DFT results

CsAcTe2 (R-3m) | r2SCAN+rVV10 | calculated density 5.59 g cm⁻³ | signed distance to the hull of all other phases (positive above) -110 meV per atom | cohesive energy per atom 4.17 eV atom⁻¹
CoNb11As4Te12 (Pm) | r2SCAN | calculated density 7.08 g cm⁻³ | signed distance to the hull of all other phases (positive above) 48 meV per atom | cohesive energy per atom 4.64 eV atom⁻¹ | DOS at EF 0.35 per eV per atom
LaCo3Ni2 (P6/mmm) | r2SCAN | calculated density 8.39 g cm⁻³ | signed distance to the hull of all other phases (positive above) 101 meV per atom | cohesive energy per atom 4.59 eV atom⁻¹ | DOS at EF 1.01 per eV per atom
CdZn3 (P63/mmc) | r2SCAN+rVV10 | calculated density 7.80 g cm⁻³ | signed distance to the hull of all other phases (positive above) 74 meV per atom | cohesive energy per atom 1.52 eV atom⁻¹ | DOS at EF 0.22 per eV per atom